Simulation summary

BaGa3Al [I4mm], (100) surface, 13.6 Å film by r2SCAN meta-GGA → work function 3.51 eV
tetragonal germanium(IV) sulfide [P4_2/nmc], Ru_Ge, 1 in 8 by r2SCAN+D3(BJ) → lattice parameter along the a axis 3.477 Å, c 10.85 Å, average distance from the impurity site to the 4 nearest atoms 2.211 Å, ΔV/V (per-atom volumes) -0.843 %
RbCdBiCl6 [P312] by r2SCAN meta-GGA → me* 1.19 mₑ
tetragonal Sn4PSe3 [I4/mmm], (100) facet, 14.5 Å film by PET-MAD-S 1.6 (machine-learned potential) → surface energy 0.27 J/m^2